Computed values

Within r²SCAN, TiMnSi2 [Cmmm] (non-spin-polarized) is found to have a mean atomic volume of 13 Å³/atom.
BaNi2Ge [Pmmn] was studied in r²SCAN, where its mean atomic volume equals 20 Å³/atom.